First-principles data

We ran r²SCAN molecular dynamics on a recoil event initiated on the indium sublattice of As2GaIn (near-[-1-1-1] kick (about 3° off) in CuAu-ordered zinc blende, 144-atom cell, T = 0 K, struck atom bonded to 4 As, 67° from the nearest bond, line passing 2.1 Å from the As atom 4.3 Å ahead) and found that its peak displacement of the struck atom (6.91 eV recoil) is 3.02 Å, its peak displacement of the struck atom (8.29 eV recoil) is 3.62 Å and its peak displacement of the struck atom (9.95 eV recoil) is 5.19 Å.
We ran CCSD(T)//ωB97X-D3(BJ) on the homogeneous gas-phase protolytic reaction between SiF4 and HN(CH3)2 producing SiF3N(CH3)2 and HF (remark: the same calculation in ωB97M-V missed its lab check on activation energies) and found that its ΔH‡(298 K) relative to separated reactants on the singlet surface is 94.5 kJ mol⁻¹.
We ran r²SCAN+rVV10 on Hf[N(CH3)2]4 on pristine Ni(100) (1.04 intact molecules per nm²) and found that its adsorbate charge state from Bader charge analysis (net charge, electron gain negative) is -0.03 e, its change in work function on adsorption (ΔΦ) is -1.76 eV and its adsorbate spin magnetic moment from Hirshfeld partitioning (absolute value) is 0.12 μ_B.
When initially bare β-Si3N4(10-10), after adsorbing 1.5 HBr per nm² (1.32 nm² cell) is calculated with r²SCAN+rVV10 (remark: a rebuilt layer, which a real surface needn't reach; from a provisional projection), the mean Br-Si ICOHP for added Br bonded to 1 Si is -6.99 eV and the mean Br-Si bond order (ICOBI) for added Br bonded to 1 Si is 0.91.
We ran ωB97M-V//r²SCAN+rVV10 on the SiH3(NiPr2) + chlorinated monoclinic HfO2(-111) system with 2.3 terminal and 6.9 bridging Cl per nm² (0.76 intact molecules per nm²) (remark: not checked against measurements) and found that its binding energy to the surface (negative if bound) is -0.61 eV.
When gaseous SnH2(OMe) (name: dihydrido(methoxo)tin) is calculated with binary-encounter-Bethe (BEB) theory on G0W0 levels//ωB97X-D3(BJ) (remark: not checked against measurements), the rate coefficient for ionization by electron impact (Maxwell–Boltzmann distribution, k_BT_e = 2 eV) is 3.8e-16 m³/s, the rate coefficient for ionization by electron impact (Maxwell–Boltzmann distribution, k_BT_e = 3 eV) is 2.7e-15 m³/s, the rate coefficient for ionization by electron impact (Maxwell–Boltzmann distribution, k_BT_e = 5 eV) is 1.6e-14 m³/s and the rate coefficient for ionization by electron impact (Maxwell–Boltzmann distribution, k_BT_e = 10 eV) is 7.6e-14 m³/s.
We ran r²SCAN on r²SCAN+rVV10 geometries on a surface Co atom (bonded to 9 Co, and to Cl of the adsorbate; level with the adsorbate-free surface's top heavy atom; one of 3 alike) beside the adsorbed product of the step WCl5 → WCl4* + Cl* on pristine Co(0001) (at a coverage of 1.19/nm²) (remark: the program warned about the relaxation's electronic state; the product may have lower forms) and found that its initial-state Bader charge of Co (no core hole) is 0.15 e, its Co Bader charge (core-hole state, incl. hole charge) is 0.01 e, its Co local magnetic moment (spin part, ground state) is 1.87 μ_B, its spin moment on the cobalt atom in the core-hole final state is 0.51 μ_B and its range of initial-state Co 2p3/2 core-level shifts among like atoms (max − min) is 0.05 eV.
When Mn migration by the vacancy mechanism in NbAl3 in I4/mmm (on Al's site, paired with a vacancy of Al) is calculated with DFT-r2SCAN, the Bader atomic charge of manganese in the transition-state configuration is 0.17 e, the m_Mn at the TS is 3.94 μ_B, the relaxation volume at the saddle point is 0.0 Å³, the closest Mn-Al contact in the saddle-point configuration is 2.62 Å and the closest Mn-Nb contact in the saddle-point configuration is 2.69 Å.